Q: What does RPBE give for the (210) face of AlRuLu in Pnma?
A: The non-dissociative N₂ adsorption energy with the RPBE functional is -0.63 eV.

Task: estimate the RPBE result for the (101) face of AlCoY in Pnma.
Answer: non-dissociative N₂ adsorption energy with the RPBE functional -1.12 eV

Q: What does RPBE give for the (30-31) face of Zn₃Ni₂La in P6/mmm?
A: The non-dissociative N₂ adsorption energy with the RPBE functional is -0.59 eV.

Q: What does RPBE give for the (211) face of Tc₇U₄Ge₆ in Im-3m?
A: The non-dissociative N₂ adsorption energy with the RPBE functional is -0.62 eV.